Computed values

V3SeCl7 [P3m1], bands: r2scan by r²SCAN → energy width W of the d bands nearest the Fermi level 1.44 eV, largest transfer integral within the frontier d-band manifold 0.431 eV, frontier d-level spread 0.23 eV